DFT results

[DFT-r2SCAN] Mg2NbO2F3 (#31), temperature: 300: lattice thermal conductivity along c at 300 K by the Boltzmann equation in r2SCAN = 10.75 W/(m K)
[r2SCAN+rVV10] MgSnN2 (P-4m2), temperature: 300: lattice thermal conductivity along c at 300 K by the Boltzmann equation in r2SCAN = 56.24 W/(m K), rise in the lattice thermal conductivity in r2SCAN with dispersion forces at 300 K with one isotope of each element = 24.8 %
[r2SCAN+rVV10] AlS (R-3m), temperature: 300: lattice thermal conductivity along c at 300 K by the Boltzmann equation in r2SCAN = 2.73 W/(m K)
[DFT-r2SCAN] cristobalite-type BAsO4, temperature: 300: lattice thermal conductivity along c at 300 K by the Boltzmann equation in r2SCAN = 36.43 W/(m K)
[r2SCAN+D4] CdI2-type SiS2, temperature: 300: lattice thermal conductivity along c at 300 K by the Boltzmann equation in r2SCAN = 2.86 W/(m K)
[DFT-r2SCAN] Lu3YO6 (#146), temperature: 300: lattice thermal conductivity along c at 300 K by the Boltzmann equation in r2SCAN = 10.93 W/(m K)
[r2SCAN+rVV10] ordered Ge0.5Si0.5Se2 (#82), temperature: 300: lattice thermal conductivity along c at 300 K by the Boltzmann equation in r2SCAN = 5.83 W/(m K)
[r2SCAN+rVV10] Se8S (#1), temperature: 300: lattice thermal conductivity along c at 300 K by the Boltzmann equation in r2SCAN = 1.85 W/(m K)